{"formula": "Bi2BaO6", "sg": "P-31m, #162", "xc": "G₀W₀@r2SCAN", "computed E_g,dir − E_g (G0W0, no excitonic effects) [eV]": 0.06}
{"formula": "Zn3HgTe4", "sg": "Pmn2_1, #31", "xc": "G₀W₀@r2SCAN", "computed E_g,dir − E_g (G0W0, no excitonic effects) [eV]": 0.00}
{"formula": "Ti2In2O7", "sg": "C2/m, #12", "xc": "G₀W₀@r2SCAN", "computed E_g,dir − E_g (G0W0, no excitonic effects) [eV]": 0.00}
{"formula": "In2C3N6", "sg": "R-3c, #167", "xc": "G₀W₀@r2SCAN", "computed E_g,dir − E_g (G0W0, no excitonic effects) [eV]": 0.00}
{"formula": "Y2Si3O3N4", "sg": "P2_1, #4", "xc": "G₀W₀@r2SCAN", "computed E_g,dir − E_g (G0W0, no excitonic effects) [eV]": 0.53}
{"formula": "cubic double perovskite TaHoBa2O6", "xc": "G₀W₀@r2SCAN", "remark": "4f levels left out", "computed E_g,dir − E_g (G0W0, no excitonic effects) [eV]": 0.00}
{"formula": "Mg2O(SO4)", "sg": "C2/m", "xc": "G₀W₀@r2SCAN", "computed E_g,dir − E_g (G0W0, no excitonic effects) [eV]": 0.00}